Formula	Symmetry	Functional	Result
Cu4LiAl	C2/m	PET-OMAD-S (machine-learned potential)	lowest optical phonon frequency at Γ (imaginary shown as negative) 127.6 1/cm
VSn4S6Se4	P3m1	optB88-vdW	density of states within about 0.4 eV of the Fermi energy 0.280 states/eV per atom; spin polarisation of the electronic states near the Fermi level 61.78 %; highest spin magnetic moment among all atomic sites 1.422 μ_B